DFT results

tetragonal intermetallic WRu4Al3 in I4/mmm, -2.25% strain applied along the [100] axis
functional: MACE-MPA-0 (machine-learned potential)
uniaxial stress, positive in tension: -8.394 GPa

NaIrF6 in R-3, -1.5% uniaxial strain along [1-100]
functional: r²SCAN
uniaxial stress, positive in tension: -0.198 GPa